DFT results

crystal	symmetry	system	method	remark	result
orthorhombic AsNbPTa	Imm2	Ti_Nb center, with 20% titanium	LDA	-	density of states within about 0.4 eV of the Fermi energy 0.294 states/eV per atom
Li7Mg	Im-3m	-	GGA-PBE	-	density of states within about 0.4 eV of the Fermi energy 0.460 states/eV per atom; maximum phonon frequency at Γ (simulation cell) 355.4 cm^-1
MoP	P-6m2	Se substituting for P, under -0.8% of biaxial strain in the (0001) plane, 25% Se	rSCAN	doubtful: the average over energy may be far from the value at the Fermi level itself, and can even change the other way	density of states within about 0.4 eV of the Fermi energy 0.363 states/eV per atom
orthorhombic Ag6InSn	Pmm2	neutral Vac_Sn center, periodic cell with 32 atoms	RPBE	-	density of states within about 0.4 eV of the Fermi energy 0.283 states/eV per atom
trigonal Al2Ge2Y	P-3m1	-	AM05	-	density of states within about 0.4 eV of the Fermi energy 0.291 states/eV per atom
cubic NiSe2 (nickel diselenide)	Pa-3	P_Se center, 1 out of 16	GGA-PBEsol	-	density of states within about 0.4 eV of the Fermi energy 0.591 states/eV per atom
RuPdSi4	R-3m	neutral Si vacancy (10-fold site), 24-atom cell	r²SCAN	-	density of states within about 0.4 eV of the Fermi energy 0.393 states/eV per atom
orthorhombic IrNiSi2	Pmm2	Sn_Si center (site 4 of 6), with 16.7% tin	GGA-PBEsol	-	density of states within about 0.4 eV of the Fermi energy 0.351 states/eV per atom
trigonal C3Ge2Si3Sn2	P3m1	neutral Si_C center (site 2 of 3), periodic cell with 30 atoms	r²SCAN	-	density of states within about 0.4 eV of the Fermi energy 0.070 states/eV per atom
trigonal CN2Ta6	P312	neutral Vac_N center (site 1 of 2), periodic cell with 27 atoms	GGA-PBEsol	-	density of states within about 0.4 eV of the Fermi energy 0.448 states/eV per atom
HfPt2SeTe5	P3m1	-	r²SCAN+rVV10	-	density of states within about 0.4 eV of the Fermi energy 0.233 states/eV per atom
cubic C3GeSi4	P-43m	As_Ge center, 1 out of 4	GGA-PBE	-	density of states within about 0.4 eV of the Fermi energy 0.051 states/eV per atom
monoclinic C6Hf5Nb	C2/m	-	PW91	-	density of states within about 0.4 eV of the Fermi energy 0.189 states/eV per atom
hexagonal SSeZr	P63mc	neutral Zr_i center, periodic cell with 24 atoms	GFN1-xTB (tight binding)	doubtful: it relaxed to a cell whose proportions differ from the given one's by over 8%	density of states within about 0.4 eV of the Fermi energy 0.824 states/eV per atom
MoSeTaTe3	-	isolated sheet	r²SCAN	doubtful	density of states within about 0.4 eV of the Fermi energy 0.513 states/eV per atom
fcc aluminum	-	In_Al center, with 6.25% indium	GGA-PBE	-	density of states within about 0.4 eV of the Fermi energy 0.400 states/eV per atom
tetragonal Al4Ba	I4/mmm	Si_Al center (4-fold site), with 5% silicon	GGA-PBEsol	-	density of states within about 0.4 eV of the Fermi energy 0.295 states/eV per atom
tetragonal CuMgSb	I-4m2	biaxially strained by -1.5% in the (001) plane	GGA-PBEsol	-	density of states within about 0.4 eV of the Fermi energy 0.137 states/eV per atom
cubic AsNb3	Pm-3n	-	r²SCAN	-	density of states within about 0.4 eV of the Fermi energy 0.514 states/eV per atom
V3MoO6	R3	-	GGA-PBEsol	-	density of states within about 0.4 eV of the Fermi energy 0.475 states/eV per atom; spin polarization near E_F 16.69 %; max. atomic spin moment m_s 0.963 Bohr magnetons
tetragonal GeSb2Zn	P-4m2	In_Zn center, 1 out of 8	GGA-PBE	-	density of states within about 0.4 eV of the Fermi energy 0.418 states/eV per atom
hexagonal HfReS2Se2	P-6m2	biaxially strained by +2.4% in the ordered crystal's own (0001) plane	GGA-PBE	-	density of states within about 0.4 eV of the Fermi energy 0.370 states/eV per atom
tetragonal IrO2 (iridium oxide)	P42/mnm	-	GGA-PBE	-	density of states within about 0.4 eV of the Fermi energy 0.497 states/eV per atom
cubic CSi7	P-43m	neutral Vac_C center, periodic cell with 32 atoms	LDA	-	density of states within about 0.4 eV of the Fermi energy 0.264 states/eV per atom